When TaAs (F-43m) is calculated with SevenNet-l3i5 (machine-learned potential), the E − E(I41md) is 1164 meV atom⁻¹.
We ran PET-MAD-S 1.6 (machine-learned potential) on NbP (F-43m) and found that its E − E(I41md) is 925.3 meV atom⁻¹.
When zinc-blende NbN is calculated with rSCAN (remark: doubtful: it includes the strain energy of another functional's geometry), the E − E(I41md) is 447.1 meV atom⁻¹.
We ran PW91 on NbAs (P63mc) (remark: doubtful: it includes the strain energy of another functional's geometry) and found that its E − E(I41md) is 765.0 meV atom⁻¹.